Simulation summary

O interstitial near the a-Al2O3/β-Ga2O3(-201) interface, 3.1 Å into the amorphous Al2O3 from interface 1, bonded to 2 Al + 1 O at charge +2, bonded to 3 Al at charge -2 by hybrid DFT (HSE06) (remark: one site in one model; a metastable level; its depth differs with its charge; this method missed its lab check; includes rebonding) => vertical level above valence band of β-Ga2O3 (charge -1 to -2) 4.94 eV, reorganization energy in the final charge state, q = -1 → -2 2.39 eV, vertical level above valence band of β-Ga2O3 (charge -2 to -1) 0.86 eV, reorganization energy in the final charge state, q = -2 → -1 1.70 eV, ΔQ = (Σ m_i ΔR_i²)^½ between charge states -1 and -2 17.3 amu^½ Å
oxygen vacancy near the a-SiO2/β-Ga2O3(-201) interface, 1.3 Å into the amorphous SiO2 from interface 2, at a site bonded to 2 Si by hybrid DFT (HSE06) (remark: one site in one model; a metastable level; this method missed its lab check; includes rebonding) => vertical level above valence band of β-Ga2O3 (charge +1 to +2) 1.24 eV, reorganization energy in the final charge state, q = +1 → +2 2.52 eV, ΔQ = (Σ m_i ΔR_i²)^½ between charge states +2 and +1 9.6 amu^½ Å